Calculated properties

With LAK ΔSCF on r2SCAN geometries, we obtain for a Zn atom (neighbours O at 1.84, 1.85 and 1.93 Å; nearest metal In at 2.95 Å; 3.83 Å from the defect) at interstitial H (charge +1; as a hydroxyl; nearest metals In at 2.6 Å, In at 2.6 Å, Zn at 3.7 Å, Zn at 3.7 Å and Zn at 3.8 Å) in a-InGaZnO<sub>4</sub> (low density, 4.75 g/cc) (remark: not checked against measurements; a learned potential made the glass; without the cell's charged background, about 0.2 eV higher per unit of positive charge) a zinc 2p core-level binding energy minus its mean value in the film without defects of 0.73 eV.